Computed values

r²SCAN run on Mn1 O3 Pb2 (#164) finished: energy of formation = -1.23 eV/atom
PBEsol run on Cu4 Mo1 Ni3 (#115) finished: elastic constant C13 = 190.2 GPa, elastic constant C33 = 240.4 GPa, elastic constant C44 = 99.10 GPa, Poisson's ratio (Hill average) = 0.372, longitudinal speed of sound in a polycrystal = 5.406 km/s, transverse speed of sound in a polycrystal = 2.437 km/s
rSCAN run on Heusler HfCo2Sn finished: net moment = 0.50 μB/atom; vs experiment: saturation moment per atom = 0.388 μB (at 4.2 or 5 K)
PBEsol run on C1 Cd1 Hf2 Mn1 (#123) finished: bulk modulus = 179 GPa
LDA run on C2 Y3 (#166) (remark: doubtful: it includes the strain energy of another functional's geometry) finished: energy of formation = -0.30 eV/atom
r²SCAN run on Co2 Cu1 Ni1 O4 (#10) finished: density of states within about 0.2 eV of the Fermi level = 0.308 states/eV per atom
CHGNet 0.3.0 (machine-learned potential) run on Sr2La2ZnW2O12 (R-3) finished: elastic constant C44 = 37.36 GPa, Poisson's ratio (Hill average) = 0.313, longitudinal speed of sound in a polycrystal = 4.398 km/s, transverse speed of sound in a polycrystal = 2.296 km/s, elastic Debye temperature = 321.3 K
PBEsol run on Mg1 Pb4 S5 (#166), -0.5% uniaxial strain along [11-20] finished: volume = 24.0 Å³/atom
revTPSS run on As1 Pt5 Sc1 (#123) finished: density of states within about 0.2 eV of the Fermi level = 0.235 states/eV per atom
MS0 run on Al1 Ge2 Ni7 (#139), +1.5% biaxial strain in the (001) plane finished: density of states within about 0.2 eV of the Fermi level = 0.458 states/eV per atom
r²SCAN run on Ge6Se5Te (C2/m), -1.5% uniaxial strain along [100] finished: lattice constant a = 13.10 Å, lattice constant b = 4.055 Å, lattice constant c = 11.54 Å, density = 5.687 g/cm³, mean distance to the nearest neighbour = 2.658 Å, shortest distance from Se to its first shell of neighbours = 2.561 Å
HISS run on Ta5WFe4 (P4/mmm), at 3 GPa finished: computed band gap = 0.00 eV
PBEsol run on Na3AuTe2 (I4132), +2.4% uniaxial strain along [111] finished: mean electron mass = 0.25 m_e
r²SCAN run on In2 N6 Sc3 Y1 (#38), -1.2% biaxial strain in the (001) plane finished: energy relative to the unstrained cell = 4.457 meV/atom, mean in-plane stress, positive in tension = -4.545 GPa
PET-OMAD-S (machine-learned potential) run on SrCaPtCuAl4 (C2), Amm2 order finished: volume = 20.3 Å³/atom
PBEsol run on Fe1 Ni6 Sn1 (#123) finished: density of states within about 0.4 eV of the Fermi level = 0.808 states/eV per atom, spin polarisation near the Fermi level = -31.33 %, largest spin moment on one atom = 2.840 μB